Calculated properties

In the lab, SrSi2 (SrSi2 type, P4332) shows a bulk modulus of 50.3 GPa. SrSi2 [R-3m, rhombohedral] was studied in DFT (PBEsol), where its K_0 equals 61 GPa. Within PET-OMat-S (machine-learned potential), ZnCu2I4 [P-42m, tetragonal] is found to have a K_0 of 23 GPa.